According to r²SCAN+rVV10, a Si atom (in a molecule with no bond to the surface; bonded to 2 H and 2 N) of intact adsorbed SiH2(NHtBu)2 on hydroxylated α-Al2O3(0001) slab carrying 15.3 bridging OH groups per square nanometer of surface (coverage 0.73 per nm²) has a bonded Si–H distance of 1.49 Å, a shortest Si–N bond of 1.70 Å, a max. Si-N bond distance of 1.74 Å and a vertical offset Δz from the highest non-H atom of the pre-adsorption surface of 3.4 Å. At the r²SCAN+rVV10 level, a Si atom (bonded to 2 H and 2 Cl, and to 2 N of the surface) of intact adsorbed SiH2Cl2 on AlN(10-10), with one NH2 on each top Al and one H on each top N (coverage 1.08 per nm²) (remark: partly dissociated, with a bond stretched by over 18%) shows a bonded Si–H distance of 1.47 Å, a shortest Si–Cl bond of 2.35 Å, a max. Si-Cl bond distance of 2.44 Å, a Si(adsorbate)-N(surface) bond distance of 1.92 Å and a vertical offset Δz from the highest non-H atom of the pre-adsorption surface of 0.9 Å.